With r2SCAN, we obtain for TlSmMo2O8 in P4/nnc (remark: without LO-TO splitting) a highest optical phonon frequency at Γ of 942 cm-1.
With r2SCAN, we obtain for Sr6BiAl(BO3)6 in R-3 (remark: without LO-TO splitting) a highest optical phonon frequency at Γ of 1342 cm-1.
With r2SCAN, we obtain for Y6ZnSi2S14 in P3 (remark: without LO-TO splitting) a highest optical phonon frequency at Γ of 563 cm-1.
With r2SCAN, we obtain for Hf2Ru3Sb2 in R3m (remark: without LO-TO splitting) a highest optical phonon frequency at Γ of 225 cm-1.
With r2SCAN, we obtain for Ba2SmSbO6 in Fm-3m (remark: has imaginary modes; without LO-TO splitting) a highest optical phonon frequency at Γ of 764 cm-1.
Calculations on SrGeO3 in C2/c with r2SCAN (remark: without LO-TO splitting) yield a highest optical phonon frequency at Γ of 856 cm-1.
With r2SCAN, we obtain for AuCrSe2 in R-3m (remark: without LO-TO splitting) a highest optical phonon frequency at Γ of 309 cm-1.
Calculations on Li4Sr3Ge2N6 in C2/m with r2SCAN (remark: without LO-TO splitting) yield a highest optical phonon frequency at Γ of 750 cm-1.
Calculations on Ba6ZnRu2O12 in C2/m with r2SCAN (remark: without LO-TO splitting) yield a highest optical phonon frequency at Γ of 694 cm-1.
Calculations on RbYO2 in R-3m with r2SCAN (remark: without LO-TO splitting) yield a highest optical phonon frequency at Γ of 476 cm-1.
Calculations on Ag(O2)F in Cmcm with r2SCAN+rVV10 (remark: without LO-TO splitting) yield a highest optical phonon frequency at Γ of 1497 cm-1.
With r2SCAN+rVV10, we obtain for SnP2Se3S3 in R3 (remark: without LO-TO splitting) a highest optical phonon frequency at Γ of 544 cm-1.
With r2SCAN, we obtain for Cs2CO3 (cesium carbonate) in P2_1/c (remark: without LO-TO splitting) a highest optical phonon frequency at Γ of 1424 cm-1.
Calculations on filled skutterudite LaFe4P12 with r2SCAN (remark: without LO-TO splitting) yield a highest optical phonon frequency at Γ of 429 cm-1.
With r2SCAN, we obtain for BaZn2Sn2 in P4/nmm (remark: without LO-TO splitting) a highest optical phonon frequency at Γ of 181 cm-1.
Calculations on SrLaAsTe in R3m with r2SCAN+rVV10 (remark: without LO-TO splitting) yield a highest optical phonon frequency at Γ of 162 cm-1.
With r2SCAN, we obtain for Cu2Zn3(SO4)2(OH)6·4H2O in P-1 (remark: without LO-TO splitting) a highest optical phonon frequency at Γ of 3763 cm-1.
Calculations on Ba5Bi2O2 in P4/mmm with r2SCAN+rVV10 (remark: without LO-TO splitting) yield a highest optical phonon frequency at Γ of 356 cm-1.
With r2SCAN, we obtain for YZn3As3 in P6_3/mmc (remark: has imaginary modes; without LO-TO splitting) a highest optical phonon frequency at Γ of 273 cm-1.
Calculations on (C4H8N10)Cl2·2H2O in P-1 with r2SCAN+rVV10 (remark: without LO-TO splitting) yield a highest optical phonon frequency at Γ of 3512 cm-1.
With r2SCAN, we obtain for ErRu2Ge2 in I4/mmm (remark: without LO-TO splitting) a highest optical phonon frequency at Γ of 297 cm-1.
With r2SCAN, we obtain for ZnHfF6 in Fm-3m (remark: has imaginary modes; without LO-TO splitting) a highest optical phonon frequency at Γ of 675 cm-1.
Calculations on Ba3Hf2O5S2 in I4/mmm with r2SCAN (remark: without LO-TO splitting) yield a highest optical phonon frequency at Γ of 688 cm-1.
Calculations on Ca3Cu2O5 in Immm with PBEsol+U (remark: without LO-TO splitting) yield a highest optical phonon frequency at Γ of 637 cm-1.